1. GaAl3N3As (space group Pm, #6), +0.8% axial strain in the [100] direction: PBEsol DOS near EF (about ±0.2 eV) 0.076 states/eV per atom, energy difference ΔE with respect to the unstrained lattice 0.588 meV per atom, applied uniaxial stress (σ > 0 for tension) 1.822 GPa
2. ZrW2S5Se (space group Cm, #8), +0.75% equibiaxial strain in (001): r2SCAN+rVV10 unit-cell parameter a 13.62 Å, lattice parameter b 3.363 Å, c-axis length 8.586 Å, volumetric mass density 6.288 g/cm3, average nearest-neighbor distance 2.458 Å, shortest W–neighbor distance in the first coordination shell 2.384 Å
3. NbHfTaC3 (space group Imm2, #44): PBEsol V/N 11.3 Å3/atom
4. MnCoNi10 (space group C2/m, #12): MEAM (force field) V/N 11.1 Å3/atom